Within DFT-HSE06, Si on Hf's site next to interstitial Cu in monoclinic HfO2 in P21/c (charge 0, spin 1/2, about C1 symmetry, nucleus: Hf with 7 O at 2.04 to 2.24 Å, 5.13 Å from the atom with the most spin) (remark: hardly checked against measurements for such a metal; the isotropic part lacks core polarization) is found to have a ¹⁷⁷Hf HFC principal value A<sub>ii</sub> (lowest in magnitude) of 6.34 MHz, a ¹⁷⁷Hf HFC principal value A<sub>ii</sub> (second largest in magnitude) of 6.59 MHz and a ¹⁷⁷Hf principal hyperfine coupling constant (largest in magnitude) of 8.18 MHz.